Within r2SCAN, a (11-20) thin film of MnCuGa (roughly 8 Å in thickness, outermost Cu sites occupied by Ag) is found to have a calculated band gap of 0.00 eV.
Within HSE06, a nanosheet of SnZrO3 in R-3 (1-layer) (remark: doubtful: it includes the strain energy of another functional's geometry) is found to have a formation energy of -2.60 eV per atom.